When intermetallic WNi (space group P4/mmm) (on the lattice of WIr) is calculated with LAK, the electronic density of states near the Fermi level (within about 0.2 eV) is 0.619 states/eV per atom, the average electron speed at the Fermi level is 5.123 10⁵ m/s, the DOS spin polarization near EF is 25.09 % and the maximum atom-resolved spin moment is 0.730 μ_B.

When Sn2Si2CGe3 (space group Amm2) (-4.5% uniaxial strain along [001]) is calculated with SCAN (remark: doubtful: the k-mesh, or the interpolation on it, may be too coarse), the electronic density of states near the Fermi level (within about 0.2 eV) is 0.135 states/eV per atom.